Simulation summary

Task: estimate the DFT (r2SCAN) result for Zr4IrGa in P4/mcc.
Answer: first-neighbor distance r(Zr–Ir) 2.80 angstrom and closest Ga–Ga contact distance 2.81 angstrom

Task: estimate the DFT (r2SCAN) result for Ca2Ir3PtSn4 in P-4m2.
Answer: formation enthalpy -0.56 eV per atom

Task: estimate the r2SCAN+U+rVV10 result for NaTlMn2I8 in P-3.
Answer: calculated VBM-to-CBM gap of the insulating spin channel 3.64 eV

Q: What does DFT (r2SCAN) give for CsAlTe2 in C2/c?
A: The r2SCAN band gap before spin-orbit correction is 2.42 eV.

Task: estimate the hybrid DFT (HSE06) result for Fr2NaMoBr6 in Fm-3m.
Answer: largest absolute integrated magnetization in any Mo atomic sphere 2.25 μ_B

Task: estimate the DFT (r2SCAN) result for HfNbCAs in P-6m2.
Answer: per-atom electron population of the occupied Hf(5d) states 3.0, per-atom electron population of the occupied Nb(4d) states 4.1, DOS-weighted average of E − EF over occupied Nb 4d states -3.29 eV, per-atom electron population of the occupied C(2p) states 3.3, DOS-weighted average of E − EF over occupied C 2p states -3.95 eV and per-atom electron population of the occupied As(4s) states 1.5

Task: estimate the DFT (r2SCAN) result for La2Cu2Al in P4/mbm.
Answer: C_abs/V of a small sphere in water (400–700 nm) 18 μm²/μm³ and C_abs/V of a small sphere in water (700–1350 nm) 5.6 μm²/μm³

Q: What does DFT (r2SCAN) give for MnNi5Pt6 in Cmmm?
A: The atomic volume is 13.4 A^3/atom.

Task: estimate the DFT (r2SCAN) result for Zr5Ni4P4 in I4/m.
Answer: formation enthalpy -1.12 eV per atom

Q: What does DFT (r2SCAN) give for La3MnWO6S3 in P63/m?
A: The D_calc is 6.53 g/cm³.

Task: estimate the DFT (r2SCAN) result for Ca4InO5 in I4/m.
Answer: modulus of rigidity 66.4 GPa, Young's modulus 167 GPa, transverse contraction ratio 0.26, D_calc 4.20 g/cm³, B 116 GPa and elastic anisotropy index Aᵁ 0.02

Task: estimate the DFT (r2SCAN) result for gamma-Ca2GeO4.
Answer: b-axis hole mass mh,b 2.3 m0, c-axis hole effective mass 8.0 m0 and mh* along a 30 m0